Simulation summary

tetragonal Fe$_2$SrAs$_2$ (101) surface in I4/mmm, no. 139, 7.5 Å film
functional: r²SCAN
remark: doubtful: it includes the strain energy of another functional's geometry
surface energy: 1.32 J/m2

monoclinic Ti$_2$ZrHf$_2$S$_{10}$ in C2, no. 5
functional: MACE-MPA-0+D3(BJ) (machine-learned potential)
volume: 20.6 Å³/atom

C40 TaSi$_2$ (0001) surface, 8.8 Å film
functional: vdW-DF-cx
density of states within about 0.2 eV of the Fermi level: 0.759 states/eV per atom

B1 CeS (110) surface, 22.1 Å film
functional: GGA-PBE
surface energy: 1.22 J/m2